Computed values

- Si + Os system (two neutral atoms in free space), lowest electronic state found, spin-unrestricted: scalar-relativistic r2SCAN net number of unpaired spins (0.6 Å apart) 2, net number of unpaired spins (0.7 Å apart) 2, net number of unpaired spins (0.8 Å apart) 2, net number of unpaired spins (0.9 Å apart) 0.00, net number of unpaired spins (1 Å apart) 0.00, net number of unpaired spins (1.1 Å apart) 0.00
- Ti + As system (two neutral atoms in free space), lowest electronic state found, spin-unrestricted: scalar-relativistic r2SCAN net number of unpaired spins (1.2 Å apart) 3, net number of unpaired spins (1.3 Å apart) 3, net number of unpaired spins (1.4 Å apart) 3, net number of unpaired spins (1.5 Å apart) 3, net number of unpaired spins (1.6 Å apart) 3, net number of unpaired spins (1.8 Å apart) 1
- Fe + Cu system (two neutral atoms in free space), lowest electronic state found, spin-unrestricted: scalar-relativistic CCSD(T) (remark: unlike r2SCAN's) net number of unpaired spins (0.5 Å apart) 3
- an isolated pair of neutral Cd and In atoms, lowest electronic state found, spin-unrestricted: scalar-relativistic r2SCAN net number of unpaired spins (1.5 Å apart) 3, net number of unpaired spins (1.6 Å apart) 1, net number of unpaired spins (1.8 Å apart) 1, net number of unpaired spins (2 Å apart) 1, net number of unpaired spins (2.2 Å apart) 1, net number of unpaired spins (2.4 Å apart) 1